{"compound": "magnesium oxide", "space_group": "R-3m", "system": "(0001) in-plane biaxial strain of +0.5%", "method": "PBE", "average electron effective mass [mₑ]": 0.39}
{"compound": "Hf3Si3N8", "space_group": "Imm2", "method": "LDA", "formation enthalpy [eV atom⁻¹]": -1.4}
{"compound": "CsTlBrF2", "space_group": "Imm2", "system": "ε_[001] = +1%, uniaxial", "method": "MACE-MPA-0+D3(BJ) (machine-learned potential)", "energy difference ΔE with respect to the unstrained lattice [meV per atom]": 0.119, "axial stress under uniaxial loading (tensile positive) [GPa]": 0.136}
{"compound": "Ti6AlSiC4", "space_group": "P-6m2", "system": "(0001) in-plane biaxial strain of -2.25%", "method": "PBEsol", "perpendicular strain ε⊥ along the (0001) normal [%]": 1.247}
{"compound": "TiC3O8", "space_group": "Cmmm", "method": "PBE", "remark": "doubtful: it includes the strain energy of another functional's geometry", "formation enthalpy [eV atom⁻¹]": -0.2}
{"compound": "SnSiO4", "space_group": "F-43m", "method": "LDA+U", "average electron effective mass [mₑ]": 0.48}
{"compound": "Hf3ZrN4", "space_group": "Pm-3m", "method": "r2SCAN", "average volume per atom [Å³/atom]": 12}
{"compound": "EuGeN2", "space_group": "Cmce", "method": "PBE+U", "formation enthalpy [eV atom⁻¹]": -0.7}
{"compound": "TiNbRu4Al2", "space_group": "P4/mmm", "method": "AM05", "density of states within about 0.2 eV of the Fermi energy [states/eV per atom]": 0.551}
{"compound": "orthorhombic ditungsten carbide", "method": "PET-OMat-S (machine-learned potential)", "average volume per atom [Å³/atom]": 13}
{"compound": "CoAl", "space_group": "P3m1", "method": "LDA", "magnetic moment per atom [μ_B/atom]": 0.5}
{"compound": "Mn3IrN", "space_group": "P-4m2", "system": "ε_[100] = -0.8%, uniaxial", "method": "PBE", "magnetic moment per atom [μ_B/atom]": 0.0}
{"compound": "ilmenite-type lithium tantalate", "space_group": "R-3", "system": "strained +3.6% in shear between [11-20] and [0001]", "expt.": "unstrained LiTaO3 (R3c): smallest direct gap 4.9 eV (298 K)", "method": "HSE06@PBE", "computed minimum direct band gap [eV]": 6.316}
{"compound": "4H-ZnS", "space_group": "P63mc", "system": "+0.75% biaxial strain in the (0001) plane", "method": "Stillinger-Weber (force field)", "energy difference ΔE with respect to the unstrained lattice [meV per atom]": 0.632, "average in-plane normal stress (+ tensile, − compressive) [GPa]": 0.686}
{"compound": "InGaAl2O6", "space_group": "Cm", "system": "+0.5% uniaxial strain along [001]", "method": "PET-OMat-S (machine-learned potential)", "remark": "doubtful: it relaxed to a cell whose proportions differ from the given one's by over 8%", "average volume per atom [Å³/atom]": 11}
{"compound": "Mg2CdZnO4", "space_group": "P4/mmm", "system": "-1.5% biaxial strain in the (100) plane, other dimensions held", "method": "HSE06@PBE", "computed band gap Eg [eV]": 1.6}